First-principles data

PBEsol predicts that a (110)-oriented Co3Al surface (space group Fm-3m) (4.0 Å slab) has an average nearest-neighbour interatomic distance of 2.324 angstrom, a geometric slab thickness excluding atomic radii of 2.447 angstrom and a shortest interatomic distance d_min of 2.278 angstrom.
r²SCAN predicts that a (110)-oriented Zr3AuC surface (space group Cmcm) (12.9 Å slab) has an average nearest-neighbour interatomic distance of 2.365 angstrom, a geometric slab thickness excluding atomic radii of 11.88 angstrom and a shortest interatomic distance d_min of 2.083 angstrom.
PBEsol predicts that a (100) film of TiSiSb (about 9 Å thick (on the ordered crystal's own axes), with V for the outermost Ti) has an average nearest-neighbour interatomic distance of 2.613 angstrom, a thickness t measured between outermost atomic centres of 7.413 angstrom and a distance from a substituted site to the nearest host atom in the film of 2.479 angstrom.
r²SCAN predicts that the (110) surface of CoPtCu (space group P4mm) (7.6 Å film) has an average nearest-neighbour interatomic distance of 2.485 angstrom, a geometric slab thickness excluding atomic radii of 5.876 angstrom and a shortest interatomic distance d_min of 2.345 angstrom.
r²SCAN gives a (110)-oriented Mg8Pt2Ni surface (space group C2/m) (4.3 Å slab) an average nearest-neighbour interatomic distance of 2.542 angstrom, a geometric slab thickness excluding atomic radii of 3.059 angstrom and a shortest interatomic distance d_min of 2.522 angstrom.
r²SCAN predicts that a (100)-oriented CrAl surface (space group P4/nmm) (11.9 Å slab) has an average nearest-neighbour interatomic distance of 2.439 angstrom, a geometric slab thickness excluding atomic radii of 10.79 angstrom and a shortest interatomic distance d_min of 2.185 angstrom.
PBEsol gives a film, in (110) orientation, of BaY2Ag3 (approximately 8 Å thick, indexed in the ordered unit cell, with Sr on the outermost Ba sites) an average nearest-neighbour interatomic distance of 3.028 angstrom, a thickness t measured between outermost atomic centres of 5.676 angstrom and a distance from a substituted site to the nearest host atom in the film of 3.473 angstrom.
r²SCAN gives the (110) surface of RuPtP (space group F-43m) (3.9 Å film) an average nearest-neighbour interatomic distance of 2.346 angstrom, a geometric slab thickness excluding atomic radii of 1.964 angstrom and a shortest interatomic distance d_min of 2.329 angstrom.
HSE06 predicts that a (001)-oriented scandium(III) selenide surface (space group Fddd) (17.1 Å slab) has an average nearest-neighbour interatomic distance of 2.646 angstrom, a geometric slab thickness excluding atomic radii of 15.43 angstrom and a shortest interatomic distance d_min of 2.560 angstrom.
HSE06 predicts that an isolated sheet of InSiS3 has an average nearest-neighbour interatomic distance of 2.239 angstrom, a thickness t measured between outermost atomic centres of 3.344 angstrom, a lattice constant a of 6.212 angstrom and a mean shortest distance from S to any other atom of 2.132 angstrom.
r²SCAN predicts that the (110) surface of Mg3Zn2Sn (space group P4/mmm) (4.7 Å film) has an average nearest-neighbour interatomic distance of 2.785 angstrom, a geometric slab thickness excluding atomic radii of 3.462 angstrom and a shortest interatomic distance d_min of 2.649 angstrom.
PBEsol predicts that the (010) surface of CaBi2O4 (space group Fdd2) (14.9 Å film) has an average nearest-neighbour interatomic distance of 2.176 angstrom, a geometric slab thickness excluding atomic radii of 12.99 angstrom and a shortest interatomic distance d_min of 2.103 angstrom.
HSE06+D3 predicts that an isolated sheet of ordered MoS1.5Te0.5 (space group C2/m) (layer count 1) has an average nearest-neighbour interatomic distance of 2.432 angstrom, a thickness t measured between outermost atomic centres of 3.467 angstrom, a lattice constant a of 3.224 angstrom and a unit-cell edge length b of 5.547 angstrom.
HSE06 gives a (11-20)-oriented thallium hexafluoroarsenate surface (space group R-3) (11.3 Å slab) an average nearest-neighbour interatomic distance of 1.900 angstrom, a geometric slab thickness excluding atomic radii of 10.34 angstrom and a shortest interatomic distance d_min of 1.729 angstrom.
r²SCAN predicts that a (11-20)-oriented Zr4SnC2Sb surface (space group P-6m2) (6.7 Å slab) has an average nearest-neighbour interatomic distance of 2.386 angstrom, a geometric slab thickness excluding atomic radii of 5.827 angstrom and a shortest interatomic distance d_min of 2.158 angstrom.
PBEsol gives a film, in (001) orientation, of NiAu2 (about 13 Å thick, with copper in place of the outermost gold) an average nearest-neighbour interatomic distance of 2.499 angstrom, a thickness t measured between outermost atomic centres of 11.11 angstrom and a distance from a substituted site to the nearest host atom in the film of 2.366 angstrom.